Computed values

| Formula | System | Theory | Remark | Result |
|---|---|---|---|---|
| NMe3 adsorbed on bare monoclinic ZrO2(-111) | molecularly adsorbed at 0.75 per nm² | HSE06-D3//r2SCAN+rVV10 | - | adsorption energy E_ads (negative = exothermic) -1.49 eV |
| PF3-precovered Ru(0001) (2.9 PF3 per nm²) with adsorbed O3 | simulation cell of 1.02 nm² in the surface plane | r2SCAN+rVV10//rev-vdW-DF2 | the same calculation in rev-vdW-DF2 missed its lab check on clean surfaces; an adsorbed state may be short-lived; only a state on top of the layer, and a chemisorbed one may have been missed; it may split as it lands | E_ads (negative if bound) -0.16 eV |
| O2 adsorbed on the bare a-HfO2 surface (a = amorphous) | molecularly adsorbed at 0.84 per nm² | rev-vdW-DF2//r2SCAN+rVV10 | not checked against measurements; one small patch, and a learned potential made the glass | adsorption energy E_ads (negative = exothermic) -0.29 eV |
| H2O adsorbed on Ir(111) precovered with 2.9 CH2CHCH2 per nm² | 1.03 nm² cell | rev-vdW-DF2 | this method missed its lab check on clean surfaces | E_ads (negative if bound) -0.36 eV |
| chd adsorbed on Rh(111) precovered with 2.5 Me-amd per nm² | 1.57 nm² cell, Me-amd: N,N'-dimethylacetamidinate, chd: 1,3-cyclohexadiene | optB88-vdW//rev-vdW-DF2 | the same calculation in rev-vdW-DF2 missed its lab check on clean surfaces | E_ads (negative if bound) -1.66 eV |
| SiCl4 adsorbed on Co/Si-terminated CoSi(100) precovered with 3.2 Me-amd per nm² | 1.56 nm² cell, Me-amd: N,N'-dimethylacetamidinate | RPBE//rev-vdW-DF2 | the same calculation in rev-vdW-DF2 missed its lab check on clean surfaces; the layer has a lower arrangement that the search missed | E_ads (negative if bound) -0.02 eV |
| Mo(CH2CHCH2)Cp(CO)2 adsorbed on Mo(321) precovered with 10.8 O per nm² | simulation cell of 1.67 nm² in the surface plane | RPBE//rev-vdW-DF2 | the same calculation in rev-vdW-DF2 missed its lab check on clean surfaces; an adsorbed state may be short-lived; it may split as it lands | E_ads (negative if bound) 0.29 eV |
| Al(CH3CH(CH2)CH3)F2* on Al-terminated Ni2Al3(10-11) | - | r2SCAN+rVV10//rev-vdW-DF2 | the same calculation in rev-vdW-DF2 missed its lab check | E_ads (negative if bound) -2.68 eV; ΔE_form (ref. Al(s), CH4(g), HF(g), H2(g)) -2.52 eV |
| NH2 on bare t-W2N(001) (β-Mo2N structure type) | molecularly adsorbed at 0.68 per nm² | r2SCAN+rVV10 | this method missed its lab check; the surface is metastable, as it has a lower form | adsorption energy E_ads (negative = exothermic) -3.88 eV |
| CF2 adsorbed on Ge(111), with one H on each top Ge atom | coverage 0.80 per nm², intact | ωB97M-V//r2SCAN+rVV10 | not checked against measurements; at best metastable, as a reacted form is lower in r2SCAN+rVV10 | adsorption energy E_ads (negative = exothermic) 0.44 eV |
| CoCp2 adsorbed on chlorinated rutile TiO2(110), with 2.6 terminal Cl and 2.6 bridging Cl per nm² | molecularly adsorbed at 0.87 per nm² | HSE06-D3//r2SCAN+rVV10 | not checked against measurements; a self-trapped state could be lower; the gap nearly closes, so it's sensitive to the cell and method; depends on the slab's thickness | adsorption energy E_ads (negative = exothermic) -1.86 eV |
| Ti(C6H6)2 adsorbate on a C54-type TiSi2(111) slab with Si termination and 7.7 preadsorbed CH3 per nm² | simulation cell of 1.82 nm² in the surface plane | r2SCAN+rVV10//rev-vdW-DF2 | the same calculation in rev-vdW-DF2 missed its lab check on clean surfaces; the surface itself rearranges | E_ads (negative if bound) -0.60 eV |
| MoO2Cl2 on clean Au(111) | molecularly adsorbed at 0.86 per nm² | vdW-DF2 | the same calculation in r2SCAN+rVV10 missed its lab check; the real surface's reconstruction is left out | adsorption energy E_ads (negative = exothermic) -0.43 eV |
| SiH3N(CH3)2 adsorbed on Si-terminated tetragonal MoSi2(112) precovered with 19.4 Mo per nm² | 1.24 nm² cell | optB88-vdW//rev-vdW-DF2 | the same calculation in rev-vdW-DF2 missed its lab check on clean surfaces; the surface itself rearranges; the layer rearranges into a lower form than its reference; an adsorbed state may be short-lived; it may split as it lands | E_ads (negative if bound) -3.64 eV |
| RuF5 adsorbed on Ru/Si-terminated CsCl-type RuSi(110) precovered with 7.2 CH3 per nm² | simulation cell of 0.97 nm² in the surface plane | RPBE//rev-vdW-DF2 | the same calculation in rev-vdW-DF2 missed its lab check on clean surfaces; the surface itself rearranges; the layer rearranges into a higher form than its reference, and a lower one may exist | E_ads (negative if bound) -0.14 eV |
| H2 on Si-terminated tetragonal WSi2(112) with 9.6 preadsorbed H atoms per nm² | simulation cell of 1.24 nm² in the surface plane | r2SCAN+rVV10//rev-vdW-DF2 | the same calculation in rev-vdW-DF2 missed its lab check on clean surfaces | E_ads (negative if bound) -0.07 eV; shift in adsorption energy vs. the clean surface (positive if weaker) -0.02 eV |
| CH3CH(CH3)NCH2 on the Al-terminated (100) surface of NiAl | - | rev-vdW-DF2 | this method missed its lab check | E_ads (negative if bound) -2.76 eV; E_f [CH4(g)/NH3(g)/H2(g) reference] 1.42 eV |
| Ni(iPr-dad)2 adsorbed on Ni/Si-terminated NiSi(111) precovered with 2.6 Si per nm² | 1.54 nm² cell, iPr-dad: 1,4-diisopropyl-1,4-diazabutadiene | RPBE//rev-vdW-DF2 | the same calculation in rev-vdW-DF2 missed its lab check on clean surfaces | E_ads (negative if bound) 0.58 eV |
| CH2NH on Al/Ru-terminated RuAl(110) | - | optB88-vdW//rev-vdW-DF2 | the same calculation in rev-vdW-DF2 missed its lab check | E_ads (negative if bound) -1.80 eV; E_f [CH4(g)/NH3(g)/H2(g) reference] 0.54 eV |
| pyridine adsorbed on Si(100)-(2×1), with one Br on each dimer atom | molecularly adsorbed at 0.85 per nm² | RPBE-D3//r2SCAN+rVV10 | not checked against measurements | adsorption energy E_ads (negative = exothermic) -0.33 eV |
| CF2 adsorbed on bare Ni(100) | coverage 1.04 per nm², intact | rev-vdW-DF2 | the same calculation in r2SCAN+rVV10 missed its lab check; at best metastable, as a reacted form is lower in r2SCAN+rVV10 | adsorption energy E_ads (negative = exothermic) -2.68 eV |
| AlMe2(OiPr) adsorbed on bare β-Ga2O3(010) | molecularly adsorbed at 0.73 per nm² | ωB97M-V//r2SCAN+rVV10 | not checked against measurements; counts from the monomer, though the vapour can be largely dimers; the surface is metastable, as it has a lower form; at best metastable, as a reacted form is lower in r2SCAN+rVV10 | adsorption energy E_ads (negative = exothermic) -4.36 eV |
| GaEt3/Ta(110) (clean surface) | molecularly adsorbed at 0.81 per nm² | rev-vdW-DF2 | the same calculation in r2SCAN+rVV10 missed its lab check; at best metastable, as a reacted form is lower in r2SCAN+rVV10 | adsorption energy E_ads (negative = exothermic) -2.13 eV |
| PF3 adsorbed on Si-terminated IrSi(011) (axes b < a < c) precovered with 16.5 Si per nm² | 1.57 nm² cell | r2SCAN+rVV10//rev-vdW-DF2 | the same calculation in rev-vdW-DF2 missed its lab check on clean surfaces | E_ads (negative if bound) -0.35 eV |
| SiH2I2 on the Si-terminated (10-12) surface of NbSi2 precovered with 5.2 I/nm² | simulation cell of 1.53 nm² in the surface plane | optB88-vdW//rev-vdW-DF2 | the same calculation in rev-vdW-DF2 missed its lab check on clean surfaces; the surface itself rearranges | E_ads (negative if bound) -0.83 eV |
| HBr on β-Si3N4(10-10) with surface coverages of 4.5 NH2/nm² and 4.5 NH/nm² | molecularly adsorbed at 0.76 per nm² | RPBE-D3//r2SCAN+rVV10 | not checked against measurements; at best metastable, as a reacted form is lower in r2SCAN+rVV10 | adsorption energy E_ads (negative = exothermic) -0.30 eV |
| Cu(acac)2 adsorbed on Al/Cu-terminated θ-CuAl2(101) | acac: acetylacetonate | RPBE//rev-vdW-DF2 | the same calculation in rev-vdW-DF2 missed its lab check; some starts fell apart, so it may be short-lived | E_ads (negative if bound) -2.16 eV; ΔE_form (ref. Cu(s), CH4(g), H2O(g), H2(g)) 11.25 eV |
| AlH2(acac) adsorbate on Co(0001) | acac: acetylacetonate | rev-vdW-DF2 | this method missed its lab check; some starts fell apart, so it may be short-lived | E_ads (negative if bound) -1.93 eV; ΔE_form (ref. Al(s), CH4(g), H2O(g), H2(g)) 2.30 eV |
| Hf(NMe2)4 adsorbed on diamond(111), with one H on each top C atom | coverage 1.14 per nm², intact | r2SCAN+rVV10 | not checked against measurements | adsorption energy E_ads (negative = exothermic) -0.74 eV |
| adsorption system of SF6 on hydroxylated In2O3(111) (bixbyite), 3.4 bridging OH nm^-2 | molecularly adsorbed at 0.56 per nm² | HSE06-D3//r2SCAN+rVV10 | not checked against measurements | adsorption energy E_ads (negative = exothermic) -0.37 eV |
| SiMe3Cl adsorbed on α-quartz SiO2(10-10) with 7.6 vicinal silanols per nm² | coverage 0.76 per nm², intact | HSE06-D3//r2SCAN+rVV10 | the same calculation in r2SCAN+rVV10 missed its lab check | adsorption energy E_ads (negative = exothermic) -0.49 eV |
| SiHCl3 over fluorinated c-Y2O3(111) (bixbyite, 3.1 F_br per nm²) | molecularly adsorbed at 0.52 per nm² | HSE06-D3//r2SCAN+rVV10 | not checked against measurements; at best metastable, as a reacted form is lower in r2SCAN+rVV10 | adsorption energy E_ads (negative = exothermic) -2.20 eV |